First-principles data

Crystal	Theory	Band offset CBM(In0.8125Ga0.1875P) − CBM(In0.625Al0.375As) [eV]	Band offset VBM(In0.625Al0.375As) − VBM(In0.8125Ga0.1875P) [eV]	Calculated E_g(In0.625Al0.375As) [eV]	Calculated E_g(In0.8125Ga0.1875P) [eV]
InAlAs (62.5% In)/InGaP (81.25% In) (substrate: InP(001))	HSE06 + SOC	0.009	0.210	1.149	1.368